We ran PBEsol on t-Hf₀.₅Zr₀.₅O₂ (P42/nmc) (epitaxially strained to the (011) plane of the polar phase at +1% biaxial strain, in its own lowest-energy orientation, single Hf₁₆Zr₁₆O₆₄ SQS) (remark: not checked against measurements) and found that its theoretical band gap is 4.3 eV.
We ran transition-state theory on HSE06-D3(BJ)//r²SCAN+rVV10 on the reaction O-Ga(NMe2)2* + H → O-Ga(NMe2)* + HNMe2 (ligand's removal by a hydrogen atom; following O-H* + Ga(NMe2)3 → O-Ga(NMe2)2* + HNMe2; the grafted Ga is bonded to one O and one OH of the surface) on α-cristobalite SiO₂(101) with single silanols (one OH per surface Si) at 4.9 per nm² (1.63 nm² slab cell) (remark: not checked against measurements; the saddle may be that of another motion) and found that its log10 of the rate of crossing the barrier in s⁻¹ (from the gas at 1 Torr, per free site, 100 °C) is 3.6, its log10 of the rate of crossing the barrier in s⁻¹ (from the gas at 1 Torr, per free site, 200 °C) is 4.0, its log10 of the rate of crossing the barrier in s⁻¹ (from the gas at 1 Torr, per free site, 300 °C) is 4.2 and its log10 of the rate of crossing the barrier in s⁻¹ (from the gas at 1 Torr, per free site, 400 °C) is 4.4.
We ran r2SCAN on the Y (01-12) surface (space group P6₃/mmc, hexagonal) (17.0 Å slab model cut between planes separated by 1.42 Å, atomic positions optimized in a (1×1) cell) (remark: a lower, probably false magnetic state was set aside) and found that its work function is 2.8 eV. Measurements on Y (hcp, P63/mmc) find a work function of 3.1 eV (polycrystal).
We ran CCSD(T)//ωB97X-D3(BJ) on the gas-phase dissociation Sc(iPr)Cl2 → Sc(iPr)Cl + Cl (remark: not checked against measurements) and found that its bond dissociation energy at 0 K is 5.44 eV.
We ran spin-polarized r²SCAN+rVV10 on geometries relaxed without spin on a shorted FeCAP made of (001)-oriented Pca21 Hf₀.₅Zr₀.₅O₂ and (111)-oriented, hafnium-terminated HfN electrodes (8 cation planes thick, ordered alloy, rock-salt HfN strained to fit the film, abrupt single-domain model, polarization counted from cubic fluorite, polarized from bottom to top, with one O moved from the film's outermost layer into the electrode at the top interface, one per 79 Å², neutral cell) (remark: the same calculation in r2SCAN+rVV10 missed its lab check; the electrode is strained by up to 5.3%; the film became distorted at an interface) and found that its energy to move that O into the electrode is 6.52 eV.
When Mg on B's site next to a vacancy of B in BN (space group F-43m) (charge -1, spin 1/2, about C1 symmetry, nucleus: B with 4 N at 1.53 to 1.58 Å, 1.53 Å from the atom with the most spin) is calculated with HSE06 (remark: the ground state is unsure; in a test radical the isotropic part was over 25% off the all-electron value), the principal ¹¹B hyperfine value (smallest in size) is -11.1 MHz, the principal ¹¹B hyperfine value (middle in size) is -19.7 MHz, the principal ¹¹B hyperfine value (largest in size) is -20.5 MHz and the core-polarization part of the isotropic ¹¹B hyperfine coupling is 1.44 MHz.
When an H atom (neighbours In at 1.83 Å (which has 5 O), In at 2.10 Å (5 O); nearest O at 2.49 and 2.59 Å) at an O vacancy holding two H (charge 0; as two H on metals; the missing O was bonded to 1 In and 2 Ga; nearest metals Ga at 1.8 Å, In at 2.2 Å, Ga at 2.4 Å, Ga at 3.4 Å and Ga at 3.8 Å) in amorphous oxide with a metal composition of In:Ga:Zn = 2:3:1 is calculated with HSE06 on r²SCAN geometries (remark: such values missed their lab check, which had only other elements; a learned potential made the glass), the quadrupole coupling C_Q of ²H is 0.038 MHz and the field-gradient asymmetry η is 0.67.
When an O atom (bonded to 2 Ga and 1 Zn; 3.54 Å from the defect) at an O vacancy with one H 2.5 Å away (charge -1; as H on metal; the missing O was bonded to 1 Ga and 2 Zn; the metals nearest to the vacant site are Ga at 1.6 Å, Zn at 1.7 Å, Zn at 2.2 Å, Ga at 2.9 Å and Ga at 3.3 Å) in amorphous Ga-Zn oxide (Ga:Zn = 1:1) is calculated with LAK on r²SCAN geometries (remark: such values missed their lab check; a learned potential made the glass; metals trap two of the electrons), the quadrupole coupling C_Q of ¹⁷O is 3.69 MHz.
We ran r2SCAN on an O atom (bonded to 1 Ga and 2 Zn; 2.55 Å from the defect) at an O vacancy with one H 2.3 Å away (charge -1; as H on metal; the missing O was bonded to 1 Ga and 3 Zn; the metals nearest to the vacant site are Ga at 1.5 Å, Zn at 1.7 Å, Zn at 1.7 Å, Zn at 2.6 Å and In at 3.4 Å) in amorphous oxide with a metal composition of In:Ga:Zn = 1:3:6 (remark: not checked against measurements; a learned potential made the glass; metals trap two of the electrons, and in HSE06 such forms are almost never as stable as charge +1; without the cell's charged background, about 0.2 eV higher per unit of positive charge; with the core hole its sign may differ) and found that its initial-state O 1s binding-energy shift (relative to its element's mean in the defect-free film) is -0.47 eV and its initial-state O 1s binding-energy shift (relative to the same atom without the defect) is -0.13 eV.
When cadmium replacing niobium in NbSi₂ (space group P6₂22, hexagonal) (rich limits from the elemental reference phases or the onset of spontaneous vacancy formation, neglecting secondary compound phases) is calculated with PBEsol on r²SCAN geometries (remark: not checked against measurements), the solution energy (Nb-rich, Cd from bulk Cd) is 4.25 eV and the solution energy (Si-rich, Cd from bulk Cd) is 2.28 eV.
We ran r²SCAN on HSE06 geometries on silver replacing titanium in antiferrodistortive O₃SrTi (charge 0, spin 1/2, about C1 symmetry, nucleus: Ag with 6 O at 1.97 to 2.11 Å, part of the defect and with the most spin) (remark: this charge is never the stable one; some of the distortion may be the host's own) and found that its net spin on the atom (in its Voronoi cell) is 0.362 electrons.
We ran rev-vdW-DF2//r²SCAN+rVV10 on the etch reaction NiCl2(s) + 2 NH3(g) → Ni(NH2)2(g) + 2 HCl(g) of crystalline NiCl₂ (space group R-3m) (remark: only r2SCAN+rVV10 has a lab check's verdict; another spin state is close in energy; its electronic state is in doubt) and found that its overall reaction energy per atom removed is 3.74 eV.